{"formula": "unsupported 6-cation-layer (111) slab cleaved from ferroelectric o-Hf₀.₅Zr₀.₅O₂ (Pca21)", "case": "polar axis c, Hf and Zr in alternate planes, with 1 × (OH⁻ added on the positive face and H⁺ added on the negative face), doped with 1 Ti for Hf per 45 Å² cell, dopants in the middle layers", "xc": "r²SCAN+rVV10", "remark": "not checked against measurements", "energy of solution of rutile TiO₂ with formation of monoclinic HfO₂ [eV per Ti]": 0.393}
{"formula": "isolated slab with 6 metal-atom layers built from bulk P21/c ZrO₂ in the (111) orientation", "case": "bare surfaces, 1 Ti at Zr sites per 49 Å² cell, dopants in the cation layer just below the surface", "xc": "r²SCAN+rVV10", "remark": "not checked against measurements", "energy of solution of rutile TiO₂ with formation of monoclinic ZrO₂ [eV per Ti]": 0.196, "change in E_vac(dopant side) − E_vac(far side) due to doping [eV]": 0.13}